Simulation summary

DFT-r2SCAN run on alpha-alumina in No. 167, Zr substituting for Al adjacent to Hf substituting for Al, net charge 0 e (remark: such values missed their lab check, which had only other elements) finished: initial-state Al 2p core-level binding-energy shift relative to the perfect crystal, averaged over 5 atoms 3.0 Å from the defect center = -0.01 eV
DFT-r2SCAN run on wurtzite aluminum nitride in No. 186, N self-interstitial adjacent to Zr substituting for Al, net charge 0 e (remark: such values missed their lab check, which had only other elements) finished: initial-state shift in Al 2p core-electron binding energy (ΔCEBE) from its perfect-crystal value, for a single atom 5.8 Å from the defect center = 0.35 eV